First-principles data

4H-SiC (P63mc), Ta on C's site, 4H polytype, quasi-cubic (k) C site, charge +2, 1 unpaired electron, Ta relaxed off the site by PBEsol (partly with r2SCAN force constants) + T-matrix (remark: not checked against measurements; the defect's scattering is probably a little low; a charged defect's resonance can depend on the cell's size; leaves out scattering by the defect's spin or reorientation; from a small supercell, whose images affect the defect strongly) => lowest phonon scattering resonance frequency (sharp or broad) from phase-shift analysis 2.7 THz
zinc-blende aluminium phosphide (F-43m, #216), Si_{i} center, net charge +2 e by r2SCAN + T-matrix (remark: not checked against measurements; the defect's scattering is probably a little low; a charged defect's resonance can depend on the cell's size; rough, as an atom is too loosely held to be harmonic) => lowest phonon scattering resonance frequency (sharp or broad) from phase-shift analysis 1.3 THz
InAs (indium(III) arsenide), Li_{In} center, net charge -2 e by HSE06 (partly with r2SCAN force constants) + T-matrix (remark: not checked against measurements; the defect's scattering is probably a little low; a charged defect's resonance can depend on the cell's size; the change in the bonds probably reaches beyond the atoms calculated) => lowest phonon scattering resonance frequency (sharp or broad) from phase-shift analysis 2.4 THz
cubic diamond (carbon), S_{C} center, net charge +2 e by HSE06 (partly with r2SCAN force constants) + T-matrix (remark: not checked against measurements; from a small supercell, whose images affect the defect strongly) => lowest phonon scattering resonance frequency (sharp or broad) from phase-shift analysis 15 THz
ZnInGaO4 (indium gallium zinc oxide) (R3m, #160), Sb_{Zn} center, ordered cell, defect charge +1 by HSE06 (partly with r2SCAN force constants) + T-matrix (remark: not checked against measurements; the defect's scattering is probably a little low; a charged defect's resonance can depend on the cell's size; the real, disordered material conducts heat much less well) => lowest phonon scattering resonance frequency (sharp or broad) from phase-shift analysis 1.5 THz
beta-Si3N4 (P63/m), As on N's site, 6h N site, neutral, As relaxed off the site by HSE06 (partly with r2SCAN force constants) + T-matrix (remark: not checked against measurements; this method makes the pure crystal's conductivity far too high) => lowest phonon scattering resonance frequency (sharp or broad) from phase-shift analysis 3.4 THz